crystal, space group, system, method, remark, γ_surf [J/m²]
Ta3Sr2K2O10, No. 139, (101) surface plane, r2SCAN, -, 1.1
Sn2Cu4K, No. 166, "(0001) surface plane, another cut", r2SCAN, -, 0.6
LiAlTiO4, Imma, (110) surface, r2SCAN, may be polar, 1.3
Ga2MgY2, No. 127, (201) surface plane, r2SCAN, -, 1.1